Computed values

When the (110) face of La1 O1 S1 (Cmce, #64) (8.2 Å thick film) is calculated with revPBE (remark: doubtful: it includes the strain energy of another functional's geometry), the surface energy per unit area is 0.82 J m⁻².

We ran PET-OMat-S (machine-learned potential) on the (100) face of Fe6 Mn1 (C2/m, #12) (8.7 Å thick film) and found that its surface energy per unit area is 2.79 J m⁻².

We ran PBE on the (101̄0) face of divanadium carbide (V₂C) (P3̄m1, #164) (5.0 Å thick film) (remark: doubtful: it includes the strain energy of another functional's geometry) and found that its surface energy per unit area is 3.43 J m⁻².

When the (101̄0) face of 2H-gallium antimonide (15.2 Å thick film) is calculated with r2SCAN+rVV10 (remark: doubtful: it includes the strain energy of another functional's geometry), the surface energy per unit area is 0.59 J m⁻².